Q: What does HSE06 give for a Si dangling bond (backed by two Si and one Ge, a model of the Pb1 centre) with added S near the interface of SiO₂ layer on Si₀.₇₅Ge₀.₂₅(001) strained to match silicon in-plane (1.0 Å into the Si0.75Ge0.25 from interface 1) (remark: one site in one model; the passivant also bonds to other atoms; its rebonding leaves an atom further out short of a bond; its depth differs with its charge)?
A: The net spin polarization N↑ − N↓ in charge state 0 is 1 Bohr magnetons, the nearest-neighbour distance of the S atom (S–Si), q = 0 is 2.097 Å, the IAO partial charge on S (charge state 0) is -0.39 e and the largest Hirshfeld-projected spin on any one atom, an Ge atom, charge state 0 is 0.51 Bohr magnetons.

Task: estimate the HSE06 result for an extra O atom at the dangling bond of a C atom bound to three Si atoms near the interface of SiO₂ on the (0001) and (000-1) faces of 4H-SiC (0.9 Å into the 4H-SiC from interface 2, the C face, (000-1), of 4H-SiC against SiO2) (remark: one site in one model; the passivant also bonds to other atoms).
Answer: net spin polarization N↑ − N↓ in charge state -1 0.00 Bohr magnetons, nearest-neighbour distance of the O atom (O–C), q = -1 1.422 Å and IAO partial charge on O (charge state -1) -0.69 e

Q: What does HSE06 give for Ga substituting for Si near the a-SiO₂/a-InGaZnO₄ interface (0.1 Å into the amorphous SiO2 from interface 1, at a site bonded to 4 O) (remark: one site in one model)?
A: The net spin polarization N↑ − N↓ in charge state -1 is 0.00 Bohr magnetons, the nearest-neighbour distance of the Ga atom (Ga–O), q = -1 is 1.781 Å and the IAO partial charge on Ga (charge state -1) is 1.11 e.